Calculated properties

Formula	Symmetry	Theory	Result
vanadinite (Pb5V3O12Cl)	-	r²SCAN	electric field gradient (EFG) V_zz at vanadium nuclei -2.47 ×10²¹ V/m²; quadrupole asymmetry parameter for vanadium 0.02; magnitude of e²qQ/h at the V site 3.10 MHz; highest V NQR frequency 0.665 MHz; electric field gradient (EFG) V_zz at chlorine nuclei 0.106 ×10²¹ V/m²; quadrupole asymmetry parameter for chlorine 0.00
Nb4SiSb2	I4/mcm	r²SCAN	5p orbital population per Sb atom (occupied states) 3.4; occupied Sb 5p band centre relative to E_F -3.63 eV